DFT results

## LaSc3S6 (space group P21/m)
HSE06 + spin-orbit coupling results
Seebeck coefficient S (undoped, DOS scattering, 900 K): 8 μV/K

## naldrettite (Pd2Sb)
HSE06 + spin-orbit coupling results
Seebeck coefficient S (undoped, DOS scattering, 300 K): -4 μV/K
Seebeck coefficient S (undoped, DOS scattering, 600 K): -9 μV/K

## KNdTe2 (space group R-3m)
HSE06 results
Seebeck coefficient S (undoped, DOS scattering, 900 K): -64 μV/K

## Sr5Ge2N6 (space group C2/c)
r²SCAN + spin-orbit coupling results
Seebeck coefficient S (undoped, DOS scattering, 900 K): -1027 μV/K

## RhSi3P3 (space group P21)
HSE06 + spin-orbit coupling results
Seebeck coefficient S (undoped, DOS scattering, 900 K): 3 μV/K

## Sr6SbP3 (space group P21/m)
HSE06 + spin-orbit coupling results
Seebeck coefficient S (undoped, DOS scattering, 600 K): -1029 μV/K

## NaBaP (space group P-62m)
r²SCAN + spin-orbit coupling results
Seebeck coefficient S (undoped, DOS scattering, 600 K): -251 μV/K

## Ba3Bi2O6 (space group I4/mmm)
r²SCAN + spin-orbit coupling results
remark: The undoped crystal's own electrons and holes change the coefficient by 10 μV/K or more up to 10¹⁸ per cm³ at 600 K and up to 10¹⁹ at 900 K, and the second set's often at heavier doping and lower temperature too. Those values hang on the gap, and on giving electrons and holes the same relaxation time. r2SCAN usually makes a gap too narrow. HSE06 gives these bands a gap of 1.00 eV
Seebeck coefficient S (undoped, DOS scattering, 300 K): 1067 μV/K

## ThTe3 (space group P21/m)
r²SCAN + spin-orbit coupling results
remark: The undoped crystal's own electrons and holes change the coefficient by 10 μV/K or more up to 10¹⁹ per cm³ at 600 K and up to 10²⁰ at 900 K, and the second set's often at heavier doping and lower temperature too. Those values, of which some even have their sign reversed, hang on the gap, and on giving electrons and holes the same relaxation time. r2SCAN usually makes a gap too narrow
Seebeck coefficient S (undoped, DOS scattering, 300 K): -288 μV/K

## LaTe3 (space group Cmcm)
r²SCAN + spin-orbit coupling results
remark: The undoped crystal's own electrons and holes change the coefficient by 10 μV/K or more up to 10²¹ per cm³ at 300 K, up to 10²¹ at 600 K and up to 10²¹ at 900 K, and the second set's often at heavier doping and lower temperature too. Those values, of which some even have their sign reversed, hang on the overlap, and on giving electrons and holes the same relaxation time. r2SCAN can close a real gap. HSE06 gives these bands no gap
Seebeck coefficient S (undoped, DOS scattering, 300 K): -4 μV/K

## Y6Ge3S14 (space group P3)
HSE06 + spin-orbit coupling results
Seebeck coefficient S (undoped, DOS scattering, 900 K): -983 μV/K

## Rb2P3 (space group Fmmm)
HSE06 + spin-orbit coupling results
Seebeck coefficient S (undoped, DOS scattering, 600 K): -23 μV/K
Seebeck coefficient S (undoped, DOS scattering, 900 K): 156 μV/K

## ordered GeTe0.5Se0.5 (space group Pmc21)
r²SCAN + spin-orbit coupling results
remark: The undoped crystal's own electrons and holes change the coefficient by 10 μV/K or more up to 10¹⁹ per cm³ at 600 K and up to 10²⁰ at 900 K, and the second set's often at heavier doping and lower temperature too. Those values hang on the gap, and on giving electrons and holes the same relaxation time. r2SCAN usually makes a gap too narrow. HSE06 gives these bands a gap of 0.36 eV
Seebeck coefficient S (undoped, DOS scattering, 300 K): 51 μV/K

## ScInS3 (space group P21/m)
r²SCAN + spin-orbit coupling results
Seebeck coefficient S (undoped, DOS scattering, 900 K): 429 μV/K

## PdGeS3 (space group C2/m)
r²SCAN + spin-orbit coupling results
remark: The undoped crystal's own electrons and holes change the coefficient by 10 μV/K or more up to 10¹⁸ per cm³ at 900 K, and the second set's often at heavier doping and lower temperature too. Those values hang on the gap, and on giving electrons and holes the same relaxation time. r2SCAN usually makes a gap too narrow. HSE06 gives these bands a gap of 2.22 eV
Seebeck coefficient S (undoped, DOS scattering, 600 K): -804 μV/K

## ZnTe (space group P6422)
HSE06 + spin-orbit coupling results
Seebeck coefficient S (undoped, DOS scattering, 600 K): -876 μV/K

## HfP2 (space group Pnma)
HSE06 + spin-orbit coupling results
Seebeck coefficient S (undoped, DOS scattering, 300 K): -6 μV/K
Seebeck coefficient S (undoped, DOS scattering, 600 K): -3 μV/K
Seebeck coefficient S (undoped, DOS scattering, 900 K): 6 μV/K

## MgP2 (space group P43212)
r²SCAN + spin-orbit coupling results
Seebeck coefficient S (undoped, DOS scattering, 900 K): -877 μV/K

## Li2ZnSnSe4 (space group Pc)
r²SCAN + spin-orbit coupling results
Seebeck coefficient S (undoped, DOS scattering, 900 K): -866 μV/K

## BaCa2Bi2 (space group P-3m1)
HSE06 + spin-orbit coupling results
Seebeck coefficient S (undoped, DOS scattering, 600 K): 49 μV/K

## IrBiP (space group P21/c)
HSE06 + spin-orbit coupling results
Seebeck coefficient S (undoped, DOS scattering, 300 K): -84 μV/K

## orthorhombic SiP (space group Cmc21)
r²SCAN + spin-orbit coupling results
Seebeck coefficient S (undoped, DOS scattering, 600 K): -541 μV/K

## CdBe4Te5 (space group I-4m2)
r²SCAN + spin-orbit coupling results
Seebeck coefficient S (undoped, DOS scattering, 900 K): 235 μV/K

## Ag2SiP2 (space group I-42d)
HSE06 + spin-orbit coupling results
Seebeck coefficient S (undoped, DOS scattering, 300 K): -66 μV/K

## BaYAgSe2S (space group Cmcm)
HSE06 + spin-orbit coupling results
Seebeck coefficient S (undoped, DOS scattering, 900 K): -602 μV/K

## SnI2 (space group C2/m)
HSE06 + spin-orbit coupling results
Seebeck coefficient S (undoped, DOS scattering, 900 K): -852 μV/K

## hP12-WB2 (space group P63/mmc)
r²SCAN + spin-orbit coupling results
remark: The undoped crystal's own electrons and holes change the coefficient by 10 μV/K or more up to 10²¹ per cm³ at 300 K, up to 10²¹ at 600 K and up to 10²¹ at 900 K, and the second set's often at heavier doping and lower temperature too. Those values, of which some even have their sign reversed, hang on the overlap, and on giving electrons and holes the same relaxation time. r2SCAN can close a real gap
Seebeck coefficient S (undoped, DOS scattering, 300 K): -13 μV/K

## Cd4ZnO5 (space group R3m)
HSE06 + spin-orbit coupling results
Seebeck coefficient S (undoped, DOS scattering, 600 K): -867 μV/K
Seebeck coefficient S (undoped, DOS scattering, 900 K): -565 μV/K

## alpha-Ag3VO4
HSE06 + spin-orbit coupling results
Seebeck coefficient S (undoped, DOS scattering, 900 K): -570 μV/K

## W7MoSe16 (space group P-6m2)
HSE06 + spin-orbit coupling results
Seebeck coefficient S (undoped, DOS scattering, 600 K): 372 μV/K

## GeNb2O6 (space group Cc)
r²SCAN + spin-orbit coupling results
Seebeck coefficient S (undoped, DOS scattering, 900 K): 558 μV/K

## MoNiP2 (space group P63/mmc)
HSE06 + spin-orbit coupling results
Seebeck coefficient S (undoped, DOS scattering, 300 K): 9 μV/K